Simulation summary

r2SCAN predicts that C1 Rh1 V2 [No. 166] has a resistivity × MFP, worst axis of 21.0 ×10⁻¹⁶ Ω m².
r2SCAN gives CaY2S3 [P-3m1] a resistivity × MFP, worst axis of 77.3 ×10⁻¹⁶ Ω m².
r²SCAN+rVV10 predicts that Se2 Y4 Zn1 [No. 12] has a resistivity × MFP, worst axis of 35.3 ×10⁻¹⁶ Ω m².
r2SCAN predicts that TaPt2Zn [P4/mmm] has a resistivity × MFP, worst axis of 11.9 ×10⁻¹⁶ Ω m².